DFT results

1. alpha-quartz SiO2, F–Ge defect pair (F_i–Ge_Si), charge 0, spin 1/2, about C1 symmetry, nucleus: O with 2 Si at 1.60 to 1.63 Å, 2.45 Å from the atom with the most spin: r2SCAN on HSE06 geometries (remark: HSE06, which gave the structure, may spread the hole too far; in a test radical the isotropic part was over 25% off the all-electron value) isotropic ¹⁷O HFCC -2.36 MHz, ¹⁷O dipolar hyperfine coupling T (A∥ = a_iso + 2T) -9.28 MHz
2. amorphous InGaZnO4, O atom (bonded to 1 In, 1 Ga and 1 Zn; 3.82 Å from the defect) at interstitial H (charge -1; as H on metal; nearest metals Ga at 1.6 Å, Zn at 1.8 Å, Zn at 2.9 Å, Ga at 3.1 Å and Zn at 3.5 Å): LAK on r2SCAN geometries (remark: such values missed their lab check; a learned potential made the glass; usually not the lowest form at this charge; includes a lasting rearrangement of the glass; the sign means little, as η is near 1) ¹⁷O quadrupolar coupling constant C_Q -4.45 MHz
3. Er-doped rutile TiO2 with 1 Er replacing Ti and 1 interstitial H per 8 formula units, most stable arrangement identified, P1 cell fully relaxed at 0 GPa: r2SCAN+rVV10 (remark: not checked against measurements; 4f levels left out) O weight at the valence band maximum (VBM) 0.97, proportion of the conduction band edge derived from titanium states 0.95, proportion of the conduction band edge derived from oxygen states 0.05
4. amorphous HfO2 (6.7 OH per nm²) with Ru(EtCp)2 chemisorbed at a surface O-H site as O-Ru(EtCp)* after loss of one ethylcyclopentadiene molecule, reaction Ru(EtCp)* + H2 → RuH(EtCp)* + H* (with that H on an atom that held the fragment), surface cell area 1.19 nm²: r2SCAN+rVV10 (remark: not checked against measurements; one patch of a glass that a learned potential made; the adsorbed molecule has a nearly broken bond; the reference surface relaxed to a lower form) energy barrier with respect to the adsorbed state 0.76 eV
5. Ir(111), with a quarter layer of O in fcc hollows (2×2), Mo atom (in C5MoO5; bonded to 3 C and 2 O, and to 3 Ir of the surface) of reacted Mo(CO)6 (split into C5MoO5 (on Ir and O) and CO (on Ir)), coverage 0.98 per nm²: r2SCAN on r2SCAN+rVV10 geometries (remark: other products may be lower) atoms-in-molecules (AIM) charge on Mo in the ground state 1.57 e, net Bader charge of the core-ionized molybdenum atom, core-hole charge included 1.17 e, number of electrons gained by the adsorbate on core-hole formation from Bader analysis, which overestimates the charge transfer 1.10
6. GeSi3 (space group P-4m2), Ge-site Gd, atomically ordered alloy: r2SCAN with HSE06 band edges (remark: this method missed its lab check on levels) ZPL (e⁻ capture at q = 0) 0.65 eV, Franck–Condon relaxation energy on electron trapping by the 0 charge state 0.11 eV, mean phonon energy Eph for capture of an electron by the 0 charge state 26 meV, lower bound on the Huang–Rhys factor S for electron capture in charge state 0 4.1, configuration-coordinate crossing-point barrier for electron capture by the 0 charge state 0.69 eV, emission FWHM at 300 K for electron capture in charge state 0 0.18 eV
7. 2H-AlN, vacancy–Zr defect pair (V_Al–Zr_Al), most favourable atomic arrangement for each defect charge: DFT-HSE06 (remark: not checked against measurements) lowest principal elastic dipole moment at charge 0 (positive sign: defect expands the lattice) 3.4 eV, P2 (q = 0), elastic dipole tensor eigenvalue with P1 ≤ P2 ≤ P3 (positive for expansion) 19.6 eV, P1 in the 0 charge state (elastic dipole principal values ordered P1 ≥ P2 ≥ P3, positive for dilatation of the crystal) 19.7 eV
8. non-crystalline In-Ga oxide of metal composition In:Ga = 3:1, O atom (bonded to 1 In and 2 Ga at 1.90 to 2.12 Å), undefected host, quenched structure no. 1: DFT-r2SCAN (remark: such values missed their lab check; a learned potential made the glass) ¹⁷O quadrupolar coupling constant C_Q 4.69 MHz, EFG asymmetry parameter η 0.49